First-principles data

HSE06 on r2SCAN+rVV10 geometries run on wurtzite AlN doped with 50% Sc on the cation sites, with the dopants aligned in continuous columns along the c axis, stress-free, Al24Sc24N48 cell, uniform polarization reversal through the layered hexagonal structure (remark: not checked against measurements) finished: switching barrier = 37.3 meV per formula unit
r2SCAN+rVV10 run on polar orthorhombic (Pca21) HfO2 with Dy on 6.25% of the cation sites and compensating vacancies on 1.56% of the O sites, stress-free, one quasi-random Hf30Dy2O63 cell, uniform polarization reversal through the tetragonal structure (remark: not checked against measurements; the tetragonal structure is distorted) finished: switching barrier = 67.8 meV per formula unit, energy of the reversed state relative to the start, with the dopants left in place = 19.5 meV per formula unit, spontaneous polarization (half the charge switched along c) = 49.1 μC/cm²
PBEsol run on wurtzite GaN with La on 8.33% of the cation sites, (0001) film at -2% biaxial strain, one quasi-random Ga44La4N48 cell, uniform polarization reversal through the layered hexagonal structure (remark: not checked against measurements) finished: switching barrier = 522.4 meV per formula unit, energy of the reversed state relative to the start, with the dopants left in place = 0.9 meV per formula unit, spontaneous polarization (half the charge switched along c) = 134.6 μC/cm²
HSE06 on r2SCAN+rVV10 geometries run on polar orthorhombic (Pca21) HfO2 with In on 12.5% of the cation sites and Nb on 12.5% of the cation sites, stress-free, one quasi-random Hf24In4Nb4O64 cell, uniform polarization reversal with the polar and spacer layers swapping roles (remark: not checked against measurements; may be too low, as this method's own top may lie elsewhere) finished: switching barrier = 16.8 meV per formula unit